According to DFT (r2SCAN), Hf3SrN4 (R-3m, #166) (face: (0 1 8)) has an E_surf of the energetically most favourable (018) termination of 1.26 J/m² and an electron work function ϕ of the (018) facet in its energetically favoured termination of 2.15 eV.